Compound; Case; Method; Remark; ε(+2/+1) − E_VBM, a-Al2O3 [eV]; ε(+1/0) − E_VBM, a-Al2O3 [eV]
missing O atom near the interface of amorphous Al2O3 with amorphous SiO2; 4.7 Å deep in the a-SiO2 layer measured from interface 1, bonded to 2 Si; r2SCAN; "one site in one model; a metastable level in HSE06; the carrier is trapped on other atoms nearby; its rebonding leaves an atom further out short of a bond; the same calculation in HSE06 missed its lab check"; 2.31; 0.55